Compound; Space group; System; Functional; Remark; Maximum zone-center phonon frequency (no LO-TO splitting) [cm-1]
CoMnO3; R3; on the lattice of CoNbO3; MACE-MPA-0 (machine-learned potential); without LO-TO splitting; 529
YAlO2S; No. 99; -; DFT-PBEsol; without LO-TO splitting; 633